Compound & Space group & Case & Theory & E_vac − E_CBM [eV] \\
\hline
CsGaBiH & P3m1 & (11-20) surface, 13.6 Å film & PBEsol & 2.6 \\